Simulation summary

- unmodified AlN (10-10) surface, ordered monolayer of the phosphonic acid C11H25O4P (R-PO(OH)2 → RPO3H* + H*, R = 11-hydroxyundecyl, H* on a surface anion), 4.32 × 10¹⁴ molecules/cm², 2 per cell: optB88-vdW on rev-vdW-DF2 geometries (remark: not checked against measurements; protons moved, so the layer isn't quite the equation's product; the molecules pull a cation off the surface, and may etch it) monolayer formation energy per molecule from the uncoated substrate and the vapor (negative values favorable) -7.10 eV
- bare Pt(111) substrate, ordered monolayer of the sulfonic acid C18H38O3S (R-SO3H → RSO3* + ½ H2, R = octadecyl), 4.28 × 10¹⁴ molecules/cm², 2 per cell: BEEF-vdW on rev-vdW-DF2 geometries (remark: not checked against measurements; includes a rearrangement of the surface) monolayer formation energy per molecule from the uncoated substrate and the vapor (negative values favorable) -1.25 eV